First-principles data

Calculations on In₃Al₃PAs₅ [P3m1] with GGA-PBEsol yield a lowest optical phonon at the zone centre (negative if imaginary) of 33.17 cm⁻¹, a mean lattice thermal conductivity at 300 K of 16.20 W/(m K), a lattice thermal conductivity across the c axis at 300 K of 19.22 W/(m K) and a mean lattice thermal conductivity at 300 K with a single isotope of each element of 16.22 W/(m K).

With optB88-vdW, we obtain for B8 aluminum arsenide a lowest optical phonon at the zone centre (negative if imaginary) of 129.3 cm⁻¹.

With r²SCAN, we obtain for HfZrCoNi [Amm2] (+2% biaxial strain in the (001) plane, other dimensions held) a lowest optical phonon at the zone centre (negative if imaginary) of 104.7 cm⁻¹.

Calculations on hcp hafnium (-0.5% equibiaxial strain in (101̄0)) with PET-MAD-S 1.6 (machine-learned potential) yield a lowest optical phonon at the zone centre (negative if imaginary) of 79.55 cm⁻¹.